formula; case; functional; remark; result
the gas-phase ligand exchange Al(CH3CH(CH3)O)(CH3)2 + Zn(C2H5)2 → Al(C2H5)(CH3)2 + Zn(CH3CH(CH3)O)(C2H5); -; collision-limit rate theory on r²SCAN-D4//ωB97X-D3(BJ); "not checked against measurements; no saddle was found, and the real rate may be far lower"; "log10 of an upper bound on the rate constant in cm³ molecule⁻¹ s⁻¹ (100 °C, high-pressure limit) -19.8; log10 of an upper bound on the rate constant in cm³ molecule⁻¹ s⁻¹ (200 °C, high-pressure limit) -17.6; log10 of an upper bound on the rate constant in cm³ molecule⁻¹ s⁻¹ (300 °C, high-pressure limit) -16.1; log10 of an upper bound on the rate constant in cm³ molecule⁻¹ s⁻¹ (400 °C, high-pressure limit) -15.0"
the gas-phase ligand exchange TiBr4 + AlI3 → TiBr3I + AlBrI2; -; collision-limit rate theory on r²SCAN-D4//ωB97X-D3(BJ); "not checked against measurements; no saddle was found, and the real rate may be far lower"; "log10 of an upper bound on the rate constant in cm³ molecule⁻¹ s⁻¹ (100 °C, high-pressure limit) -9.8; log10 of an upper bound on the rate constant in cm³ molecule⁻¹ s⁻¹ (200 °C, high-pressure limit) -9.8; log10 of an upper bound on the rate constant in cm³ molecule⁻¹ s⁻¹ (300 °C, high-pressure limit) -9.8; log10 of an upper bound on the rate constant in cm³ molecule⁻¹ s⁻¹ (400 °C, high-pressure limit) -9.7"
gas-phase reaction Al(CH3CH(CH3)O)(CH3)2 + Si(O)(OSiH3)2 → Al(OSi(CH3)(OSiH3)2)(CH3CH(CH3)O)(CH3); "second reactant: a molecular model of a silanone, which is an Si=O; surface modeled: silica"; collision theory for hard spheres 5 Å across; "not checked against measurements; no saddle was found, and the real rate may be far lower"; "log10 of an upper bound on the rate constant in cm³ molecule⁻¹ s⁻¹ (100 °C, high-pressure limit) -9.6; log10 of an upper bound on the rate constant in cm³ molecule⁻¹ s⁻¹ (200 °C, high-pressure limit) -9.5; log10 of an upper bound on the rate constant in cm³ molecule⁻¹ s⁻¹ (300 °C, high-pressure limit) -9.5; log10 of an upper bound on the rate constant in cm³ molecule⁻¹ s⁻¹ (400 °C, high-pressure limit) -9.4"
gas-phase ligand exchange Al(CH3CH(CH3)O)(CH3)2 + SiH3N(CH3)2 → Al(N(CH3)2)(CH3)2 + SiH3OCH(CH3)2; -; collision-limit rate theory on PW6B95-D3(BJ)//ωB97X-D3(BJ); "not checked against measurements; no saddle was found, and the real rate may be far lower"; "log10 of an upper bound on the rate constant in cm³ molecule⁻¹ s⁻¹ (100 °C, high-pressure limit) -11.1; log10 of an upper bound on the rate constant in cm³ molecule⁻¹ s⁻¹ (200 °C, high-pressure limit) -10.8; log10 of an upper bound on the rate constant in cm³ molecule⁻¹ s⁻¹ (300 °C, high-pressure limit) -10.7; log10 of an upper bound on the rate constant in cm³ molecule⁻¹ s⁻¹ (400 °C, high-pressure limit) -10.5"
gas-phase ligand-exchange reaction BF3 + AlCl3 → BClF2 + AlCl2F; -; collision-limit rate theory on r²SCAN-D4//ωB97X-D3(BJ); "not checked against measurements; no saddle was found, and the real rate may be far lower"; "log10 of an upper bound on the rate constant in cm³ molecule⁻¹ s⁻¹ (100 °C, high-pressure limit) -14.1; log10 of an upper bound on the rate constant in cm³ molecule⁻¹ s⁻¹ (200 °C, high-pressure limit) -12.8; log10 of an upper bound on the rate constant in cm³ molecule⁻¹ s⁻¹ (300 °C, high-pressure limit) -12.0; log10 of an upper bound on the rate constant in cm³ molecule⁻¹ s⁻¹ (400 °C, high-pressure limit) -11.4"
gas-phase oxidative addition CoCp(CO) + HCl → CoHCpCl(CO); -; collision-limit rate theory on CCSD(T)//ωB97X-D3(BJ); "the same calculation in ωB97M-V missed its lab check on rates; no saddle was found, and the real rate may be far lower; a large T1 diagnostic; a species has a lower, rearranged form; one step's saddle wasn't found in DFT; needs a change of spin, so may be far slower; may be far slower at low pressure"; "log10 of an upper bound on the rate constant in cm³ molecule⁻¹ s⁻¹ (100 °C, singlet path, high-pressure limit) -9.4; log10 of an upper bound on the rate constant in cm³ molecule⁻¹ s⁻¹ (200 °C, singlet path, high-pressure limit) -9.3; log10 of an upper bound on the rate constant in cm³ molecule⁻¹ s⁻¹ (300 °C, singlet path, high-pressure limit) -9.3; log10 of an upper bound on the rate constant in cm³ molecule⁻¹ s⁻¹ (400 °C, singlet path, high-pressure limit) -9.3"
gas-phase protolysis Ni(tmeda)Cl2 + CH3OH → Ni(tmeda)(CH3O)Cl + HCl; tmeda: tetramethylethylenediamine; collision-limit rate theory on r²SCAN-D4//ωB97X-D3(BJ); "the same calculation in ωB97M-V missed its lab check on rates; no saddle was found, and the real rate may be far lower"; "log10 of an upper bound on the rate constant in cm³ molecule⁻¹ s⁻¹ (100 °C, high-pressure limit) -23.5; log10 of an upper bound on the rate constant in cm³ molecule⁻¹ s⁻¹ (200 °C, high-pressure limit) -20.6; log10 of an upper bound on the rate constant in cm³ molecule⁻¹ s⁻¹ (300 °C, high-pressure limit) -18.8; log10 of an upper bound on the rate constant in cm³ molecule⁻¹ s⁻¹ (400 °C, high-pressure limit) -17.5"
gas-phase ligand-exchange reaction CoCl2 + Al(CH3)3 → Co(CH3)Cl + Al(CH3)2Cl; -; collision-limit rate theory on CCSD(T)//ωB97X-D3(BJ); "not checked against measurements; no saddle was found, and the real rate may be far lower; the pair may be trapped as a complex"; "log10 of an upper bound on the rate constant in cm³ molecule⁻¹ s⁻¹ (100 °C, high-pressure limit) -9.5; log10 of an upper bound on the rate constant in cm³ molecule⁻¹ s⁻¹ (200 °C, high-pressure limit) -9.4; log10 of an upper bound on the rate constant in cm³ molecule⁻¹ s⁻¹ (300 °C, high-pressure limit) -9.4; log10 of an upper bound on the rate constant in cm³ molecule⁻¹ s⁻¹ (400 °C, high-pressure limit) -9.4"
gas-phase ligand-exchange reaction TaI5 + AlH(CH3)2 → TaHI4 + Al(CH3)2I; -; collision theory for hard spheres 5 Å across; "not checked against measurements; no saddle was found, and the real rate may be far lower"; "log10 of an upper bound on the rate constant in cm³ molecule⁻¹ s⁻¹ (100 °C, high-pressure limit) -9.5; log10 of an upper bound on the rate constant in cm³ molecule⁻¹ s⁻¹ (200 °C, high-pressure limit) -9.5; log10 of an upper bound on the rate constant in cm³ molecule⁻¹ s⁻¹ (300 °C, high-pressure limit) -9.4; log10 of an upper bound on the rate constant in cm³ molecule⁻¹ s⁻¹ (400 °C, high-pressure limit) -9.4"
gas-phase ligand-exchange reaction NbCl5 + BH3 → NbHCl4 + BH2Cl; -; collision-limit rate theory on CCSD(T)//ωB97X-D3(BJ); "not checked against measurements; no saddle was found, and the real rate may be far lower"; "log10 of an upper bound on the rate constant in cm³ molecule⁻¹ s⁻¹ (100 °C, high-pressure limit) -9.3; log10 of an upper bound on the rate constant in cm³ molecule⁻¹ s⁻¹ (200 °C, high-pressure limit) -9.2; log10 of an upper bound on the rate constant in cm³ molecule⁻¹ s⁻¹ (300 °C, high-pressure limit) -9.2; log10 of an upper bound on the rate constant in cm³ molecule⁻¹ s⁻¹ (400 °C, high-pressure limit) -9.1"
gas-phase reaction Co(tmeda)Cl2 + AlH3 → CoH(tmeda)Cl + AlH2Cl; tmeda: tetramethylethylenediamine; collision-limit rate theory on r²SCAN-D4//ωB97X-D3(BJ); "not checked against measurements; no saddle was found, and the real rate may be far lower; the pair may be trapped as a complex"; "log10 of an upper bound on the rate constant in cm³ molecule⁻¹ s⁻¹ (100 °C, high-pressure limit) -10.0; log10 of an upper bound on the rate constant in cm³ molecule⁻¹ s⁻¹ (200 °C, high-pressure limit) -9.7; log10 of an upper bound on the rate constant in cm³ molecule⁻¹ s⁻¹ (300 °C, high-pressure limit) -9.5; log10 of an upper bound on the rate constant in cm³ molecule⁻¹ s⁻¹ (400 °C, high-pressure limit) -9.4"
the gas-phase protolysis ZrCl4 + HCOOH → Zr(HCOO)Cl3 + HCl; -; collision-limit rate theory on PW6B95-D3(BJ)//ωB97X-D3(BJ); "the same calculation in ωB97M-V missed its lab check on rates; no saddle was found, and the real rate may be far lower"; "log10 of an upper bound on the rate constant in cm³ molecule⁻¹ s⁻¹ (100 °C, high-pressure limit) -10.4; log10 of an upper bound on the rate constant in cm³ molecule⁻¹ s⁻¹ (200 °C, high-pressure limit) -10.3; log10 of an upper bound on the rate constant in cm³ molecule⁻¹ s⁻¹ (300 °C, high-pressure limit) -10.2; log10 of an upper bound on the rate constant in cm³ molecule⁻¹ s⁻¹ (400 °C, high-pressure limit) -10.1"
gas-phase protolysis Co(tmeda)Cl2 + N2H4 → Co(NH2NH)(tmeda)Cl + HCl; tmeda: tetramethylethylenediamine; collision-limit rate theory on ωB97M-V//ωB97X-D3(BJ); "this method missed its lab check on rates; no saddle was found, and the real rate may be far lower"; "log10 of an upper bound on the rate constant in cm³ molecule⁻¹ s⁻¹ (100 °C, high-pressure limit) -27.7; log10 of an upper bound on the rate constant in cm³ molecule⁻¹ s⁻¹ (200 °C, high-pressure limit) -23.9; log10 of an upper bound on the rate constant in cm³ molecule⁻¹ s⁻¹ (300 °C, high-pressure limit) -21.4; log10 of an upper bound on the rate constant in cm³ molecule⁻¹ s⁻¹ (400 °C, high-pressure limit) -19.7"
homogeneous gas-phase protolytic reaction between InCl3 and CH3OH producing In(CH3O)Cl2 and HCl; -; collision-limit rate theory on r²SCAN-D4//ωB97X-D3(BJ); "the same calculation in ωB97M-V missed its lab check on rates; no saddle was found, and the real rate may be far lower"; "log10 of an upper bound on the rate constant in cm³ molecule⁻¹ s⁻¹ (100 °C, high-pressure limit) -20.0; log10 of an upper bound on the rate constant in cm³ molecule⁻¹ s⁻¹ (200 °C, high-pressure limit) -17.8; log10 of an upper bound on the rate constant in cm³ molecule⁻¹ s⁻¹ (300 °C, high-pressure limit) -16.3; log10 of an upper bound on the rate constant in cm³ molecule⁻¹ s⁻¹ (400 °C, high-pressure limit) -15.2"
the gas-phase ligand exchange AlF3 + Al(CH3)2Cl → AlClF2 + Al(CH3)2F; -; collision-limit rate theory on PW6B95-D3(BJ)//ωB97X-D3(BJ); "not checked against measurements; no saddle was found, and the real rate may be far lower; the pair may be trapped as a complex"; "log10 of an upper bound on the rate constant in cm³ molecule⁻¹ s⁻¹ (100 °C, high-pressure limit) -9.6; log10 of an upper bound on the rate constant in cm³ molecule⁻¹ s⁻¹ (200 °C, high-pressure limit) -9.5; log10 of an upper bound on the rate constant in cm³ molecule⁻¹ s⁻¹ (300 °C, high-pressure limit) -9.5; log10 of an upper bound on the rate constant in cm³ molecule⁻¹ s⁻¹ (400 °C, high-pressure limit) -9.4"
the gas-phase protolysis ZnCl2 + HN(CH3)2 → Zn(N(CH3)2)Cl + HCl; -; collision-limit rate theory on CCSD(T)//ωB97X-D3(BJ); "the same calculation in ωB97M-V missed its lab check on rates; no saddle was found, and the real rate may be far lower"; "log10 of an upper bound on the rate constant in cm³ molecule⁻¹ s⁻¹ (100 °C, high-pressure limit) -24.4; log10 of an upper bound on the rate constant in cm³ molecule⁻¹ s⁻¹ (200 °C, high-pressure limit) -21.2; log10 of an upper bound on the rate constant in cm³ molecule⁻¹ s⁻¹ (300 °C, high-pressure limit) -19.1; log10 of an upper bound on the rate constant in cm³ molecule⁻¹ s⁻¹ (400 °C, high-pressure limit) -17.7"
the gas-phase insertion ScCl3 + SiCl2 → Sc(SiCl3)Cl2; -; collision-limit rate theory on PBE0-D3(BJ)//ωB97X-D3(BJ); "the same calculation in ωB97M-V missed its lab check on rates; no saddle was found, and the real rate may be far lower; may be far slower at low pressure"; "log10 of an upper bound on the rate constant in cm³ molecule⁻¹ s⁻¹ (100 °C, high-pressure limit) -9.5; log10 of an upper bound on the rate constant in cm³ molecule⁻¹ s⁻¹ (200 °C, high-pressure limit) -9.5; log10 of an upper bound on the rate constant in cm³ molecule⁻¹ s⁻¹ (300 °C, high-pressure limit) -9.5; log10 of an upper bound on the rate constant in cm³ molecule⁻¹ s⁻¹ (400 °C, high-pressure limit) -9.4"
gas-phase ligand-exchange reaction CuCl + AlH3 → CuH + AlH2Cl; -; collision theory for hard spheres 5 Å across; "not checked against measurements; no saddle was found, and the real rate may be far lower; the pair may be trapped as a complex"; "log10 of an upper bound on the rate constant in cm³ molecule⁻¹ s⁻¹ (100 °C, high-pressure limit) -9.3; log10 of an upper bound on the rate constant in cm³ molecule⁻¹ s⁻¹ (200 °C, high-pressure limit) -9.3; log10 of an upper bound on the rate constant in cm³ molecule⁻¹ s⁻¹ (300 °C, high-pressure limit) -9.2; log10 of an upper bound on the rate constant in cm³ molecule⁻¹ s⁻¹ (400 °C, high-pressure limit) -9.2"
the gas-phase ligand exchange GaF3 + Al(C2H5)3 → Ga(C2H5)F2 + Al(C2H5)2F; -; collision theory for hard spheres 5 Å across; "not checked against measurements; no saddle was found, and the real rate may be far lower; the pair may be trapped as a complex"; "log10 of an upper bound on the rate constant in cm³ molecule⁻¹ s⁻¹ (100 °C, high-pressure limit) -9.5; log10 of an upper bound on the rate constant in cm³ molecule⁻¹ s⁻¹ (200 °C, high-pressure limit) -9.5; log10 of an upper bound on the rate constant in cm³ molecule⁻¹ s⁻¹ (300 °C, high-pressure limit) -9.5; log10 of an upper bound on the rate constant in cm³ molecule⁻¹ s⁻¹ (400 °C, high-pressure limit) -9.4"
gas-phase oxidative addition CoCp(CO) + SiH4 → CoH(SiH3)Cp(CO); -; collision-limit rate theory on PBE0-D3(BJ)//ωB97X-D3(BJ); "the same calculation in ωB97M-V missed its lab check on rates; no saddle was found, and the real rate may be far lower; needs a change of spin, so may be far slower; may be far slower at low pressure"; "log10 of an upper bound on the rate constant in cm³ molecule⁻¹ s⁻¹ (100 °C, singlet path, high-pressure limit) -9.4; log10 of an upper bound on the rate constant in cm³ molecule⁻¹ s⁻¹ (200 °C, singlet path, high-pressure limit) -9.3; log10 of an upper bound on the rate constant in cm³ molecule⁻¹ s⁻¹ (300 °C, singlet path, high-pressure limit) -9.3; log10 of an upper bound on the rate constant in cm³ molecule⁻¹ s⁻¹ (400 °C, singlet path, high-pressure limit) -9.5"
gas-phase ligand-exchange reaction Ga(CH3)3 + Al(CH3)2Cl → Ga(CH3)2Cl + Al(CH3)3; -; collision-limit rate theory on CCSD(T)//ωB97X-D3(BJ); "not checked against measurements; no saddle was found, and the real rate may be far lower"; "log10 of an upper bound on the rate constant in cm³ molecule⁻¹ s⁻¹ (100 °C, high-pressure limit) -13.3; log10 of an upper bound on the rate constant in cm³ molecule⁻¹ s⁻¹ (200 °C, high-pressure limit) -12.5; log10 of an upper bound on the rate constant in cm³ molecule⁻¹ s⁻¹ (300 °C, high-pressure limit) -11.9; log10 of an upper bound on the rate constant in cm³ molecule⁻¹ s⁻¹ (400 °C, high-pressure limit) -11.5"
gas-phase silyl group transfer between ScBr3 and SiH4 producing Sc(SiH3)Br2 and HBr; -; collision-limit rate theory on PW6B95-D3(BJ)//ωB97X-D3(BJ); "not checked against measurements; no saddle was found, and the real rate may be far lower"; "log10 of an upper bound on the rate constant in cm³ molecule⁻¹ s⁻¹ (100 °C, high-pressure limit) -39.1; log10 of an upper bound on the rate constant in cm³ molecule⁻¹ s⁻¹ (200 °C, high-pressure limit) -32.5; log10 of an upper bound on the rate constant in cm³ molecule⁻¹ s⁻¹ (300 °C, high-pressure limit) -28.2; log10 of an upper bound on the rate constant in cm³ molecule⁻¹ s⁻¹ (400 °C, high-pressure limit) -25.1"
gas-phase reaction HfI4 + SiH3OSiOSiH3 → Hf(SiI(OSiH3)2)I3; "second reactant: a molecular model of a twofold Si, which is a silylene; surface modeled: silica"; collision-limit rate theory on PBE0-D3(BJ)//ωB97X-D3(BJ); "not checked against measurements; no saddle was found, and the real rate may be far lower; the new group bends back onto the metal, which a surface may not allow; one step's saddle wasn't found in DFT; the bond is only partly broken in the product"; "log10 of an upper bound on the rate constant in cm³ molecule⁻¹ s⁻¹ (100 °C, high-pressure limit) -9.7; log10 of an upper bound on the rate constant in cm³ molecule⁻¹ s⁻¹ (200 °C, high-pressure limit) -9.6; log10 of an upper bound on the rate constant in cm³ molecule⁻¹ s⁻¹ (300 °C, high-pressure limit) -9.6; log10 of an upper bound on the rate constant in cm³ molecule⁻¹ s⁻¹ (400 °C, high-pressure limit) -9.7"
homogeneous gas-phase protolytic reaction between NiCl2 and CH3OH producing Ni(CH3O)Cl and HCl; -; collision-limit rate theory on PBE0-D3(BJ)//ωB97X-D3(BJ); "the same calculation in ωB97M-V missed its lab check on rates; no saddle was found, and the real rate may be far lower"; "log10 of an upper bound on the rate constant in cm³ molecule⁻¹ s⁻¹ (100 °C, high-pressure limit) -16.4; log10 of an upper bound on the rate constant in cm³ molecule⁻¹ s⁻¹ (200 °C, high-pressure limit) -14.7; log10 of an upper bound on the rate constant in cm³ molecule⁻¹ s⁻¹ (300 °C, high-pressure limit) -13.7; log10 of an upper bound on the rate constant in cm³ molecule⁻¹ s⁻¹ (400 °C, high-pressure limit) -12.9"